First-principles data

ZnHg2MgCd2S6 [Cm] / DFT-PBEsol / longitudinal wave speed cL in a polycrystal 4.026 km s⁻¹ / S-wave velocity of the polycrystalline material 1.860 km s⁻¹ / ΘD (elastic) 217.6 K